HSE06@PBE gives the (010) surface of InGaAlP3 (Cm) (7.9 Å film) a calculated E_gap of 2.11 eV. DFT (PBE) predicts that the (11-20) surface of In2GaAlN4 (P3m1) (6.7 Å film) has a calculated minimum direct energy gap of 0.916 eV. r2SCAN+D3(BJ) gives a freestanding sheet of W2S3Te (Pmc21, no. 26) (1-layer-thick film) (remark: doubtful) a hole effective mass (harmonic mean over directions) of 2.833 m₀. DFT (PBE) predicts that Nb substituting for Zr (4-fold site) in Zr3TiO8 (I-42m) (1 in 12) has a net magnetic moment of the simulation cell (spin only) of 1 μ_B. BLYP gives a freestanding sheet of WSTe (R3m, no. 160) (1-layer-thick film) (remark: doubtful) an ionization energy of 5.51 eV. r2SCAN meta-GGA gives NaLiBa2Ca4N2 (Amm2, no. 38) a calculated E_gap of 0.00 eV. DFT (PBE) predicts that RuGeS (Pmn21, no. 31) has a calculated width of the largest electronic gap close to E_F of 0.656 eV and a calculated energy of the lowest unoccupied state relative to the highest occupied state of 0.656 eV. rev-vdW-DF2 predicts that the (110) facet of Hf2CN (P4/mmm, no. 123) (4.5 Å thick) has a surface energy of 2.13 J/m^2. MACE-MPA-0 (machine-learned potential) predicts that the (010) surface of LaYSc2O6 (Cm) (3.4 Å film) has a surface energy of 0.93 J/m^2. DFT (PBEsol) predicts that the (010) surface of Sc3AlN4 (C2/m) (4.6 Å film) has an ionization energy of 3.63 eV. PET-MAD-S 1.6 (machine-learned potential) gives the (001) facet of η-AuSn4 (Ccce, no. 68) (13.1 Å thick) a surface energy of 0.44 J/m^2. SevenNet-l3i5 (machine-learned potential) predicts that Sc4O3SeS2 (C2, no. 5) has a Hill shear modulus of 32.83 GPa, an E_Hill of 88.63 GPa, an ω_max(Γ) of the simulation cell of 425.0 cm⁻¹, an excess enthalpy over a mechanical mixture of R32 Sc4O3S3 and R32 Sc4O3Se3 of 1.782 meV per atom, a ν_H of 0.350 and a polycrystalline P-wave velocity of 6.178 km/s. r2SCAN meta-GGA gives a La substitutional on Ca (LaCa) in CaAuAs (P63/mmc, no. 194) (doped with 12.5% lanthanum) (remark: doubtful) a net magnetic moment of the simulation cell (spin only) of 0.002 μ_B and a maximum spin magnetic moment on a single atom of 0.000 μ_B. PET-OMat-S (machine-learned potential) gives a neutral vacancy on the Al sublattice (VAl) (6-fold site) in GaAlO3 (Cm, no. 8) (30-atom supercell, referenced to the pure elements) an E_form of 11.97 eV. DFT (PBEsol) predicts that neutral C on the Si site (CSi) (site 3 of 7) in Si7C (Cm, no. 8) (32-atom cell, C-rich growth conditions) has an E_form of 2.48 eV. HSE03 gives the (11-20) facet of LiScS2 (P-6m2, no. 187) (17.4 Å thick) a CBM depth below vacuum of 3.43 eV. PET-MAD-S 1.6 (machine-learned potential) gives InAlAsSb (P3m1) an average volume per atom of 28.9 Å³ per atom. PET-MAD-S 1.6 (machine-learned potential) predicts that the (100) facet of marcasite-type RuAs2 (8.1 Å thick) has a surface energy of 2.10 J/m^2. r2SCAN meta-GGA gives the (010) facet of Mg3ZnIn2 (P-62m, no. 189) (19.9 Å thick) an electron work function of 3.65 eV. DFT (PBEsol) gives the (0001) facet of Co3Si (P63/mmc, no. 194) (7.8 Å thick) an average nearest-neighbor distance ⟨d_NN⟩ of 2.380 Å, a film thickness (nucleus to nucleus) of 5.867 Å and a minimum distance between any two atoms of 2.371 Å. HSE06@PBE gives the (100) facet of α-cristobalite SiO2 (P41212, no. 92) (4.9 Å thick) a calculated E_gap of 7.73 eV. As measured, bulk SiO2 (quartz, P3121) has a band gap of 9.0 eV (approximate). PBE+D3(BJ) predicts that Nb3SeS5 (Cm, no. 8) has an average volume per atom of 18.9 Å³ per atom. DFT (PBEsol) predicts that Al5GaN4P2 (P31m) has a hole effective mass (harmonic mean over directions) of 0.589 m₀, a Hill shear modulus of 74.07 GPa, an E_Hill of 188.7 GPa, an elastic stiffness c11 of 245.4 GPa, an elastic stiffness c12 of 93.42 GPa and an elastic stiffness c13 of 76.35 GPa. DFT (PBE) gives the (010) facet of PbSnTe2 (C2/m, no. 12) (9.2 Å thick) an average nearest-neighbor distance ⟨d_NN⟩ of 3.027 Å, a film thickness (nucleus to nucleus) of 7.142 Å and a minimum distance between any two atoms of 2.990 Å. DFT (PBEsol) predicts that CoNiSi4 (P4/nmm) has a DOS near E_F (about ±0.4 eV) of 0.193 states/eV per atom. HSE06@PBE gives the (11-20) facet of GaAlAsSb (P3m1, no. 156) (4.2 Å thick) a calculated minimum direct energy gap of 2.293 eV. r2SCAN meta-GGA predicts that the (0001) facet of Hf3Sb (P63/mmc, no. 194) (10.3 Å thick) has a DOS near E_F (about ±0.2 eV) of 0.709 states/eV per atom. rev-vdW-DF2 gives a neutral vacancy on the Te sublattice (VTe) (site 1 of 7) in Mo4SeTe7 (P3m1, no. 156) (36-atom supercell, referenced to the pure elements) an E_form of 2.69 eV. DFT (PBEsol) predicts that a neutral vacancy on the Cr sublattice (VCr) in TaMo2CrN4 (P-6m2, no. 187) (periodic cell with 32 atoms) has a DOS near E_F (about ±0.4 eV) of 0.393 states/eV per atom. SevenNet-0 (machine-learned potential) predicts that CoNiGeSi (Pmn21, no. 31) has an E_f of -0.42 eV per atom. r2SCAN meta-GGA gives the (010) facet of Ga3Al2As4Sb (Imm2, no. 44) (4.1 Å thick) a CBM depth below vacuum of 3.76 eV. DFT (PBE) predicts that FeCo4 (I4/mmm, no. 139) has a compression modulus of 201 GPa.